Within PBEsol, Zn substituting for Zr in Ruddlesden-Popper Ba2ZrO4 [I4/mmm] (1 in 5) is found to have a net spin moment of the cell of 2 μB and a largest spin moment on one atom of 0.319 μB. Within PBEsol, Ta₄MoSi₃C₈ [No. 156] is found to have a density of states within about 0.4 eV of the Fermi level of 0.426 states/eV per atom. Within r2SCAN, PtCo2Cu3 [Pm] is found to have a density of states within about 0.4 eV of the Fermi level of 0.602 states/eV per atom, a spin polarisation near the Fermi level of -46.97 % and a largest spin moment on one atom of 1.980 μB. LaIrZn (112̄0) [No. 187] (10.8 Å film) was studied in GAM, where its surface energy equals 0.89 J/m2. Within HSE06+D3(BJ), a sheet of Hf₄ZrS₄Se₆ [No. 8] (2 layers) is found to have a calculated smallest direct gap of 1.431 eV. Zn₄Ga₆AlIn₅ [No. 12] was studied in MACE-MPA-0 (machine-learned potential), where its highest zone-centre vibration of the computed cell equals 146.0 cm⁻¹. A (101) film of Ca₂ScPd₃ (about 10 Å thick (on the ordered crystal's own axes)) was studied in PBEsol, where its lattice constant a equals 3.350 Å, its lattice constant b equals 11.06 Å, its mean distance to the nearest neighbour equals 2.753 Å and its height between the outermost atoms equals 8.401 Å. MnPd₃Al₄ (110) [No. 123] (10.5 Å film) was studied in r2SCAN (remark: doubtful), where its work function equals 4.75 eV.